DFT results

* H-passivated Si(111) (one H per top-layer Si) after substitution of F for H at 5.2 nm⁻², recoil ejection of SiF from the surface, kick along the outward normal to the group SiF as a whole, which has 3 Si-Si bonds to the surface and whose Si lies 1.62 Å below the highest atom, 1.15 nm² cell at 0 K, one trajectory after a recoil of 7.459 eV: r2SCAN molecular dynamics local moment μ(SiF) (within atomic spheres, t = 146.8 fs) 0.25 Bohr magnetons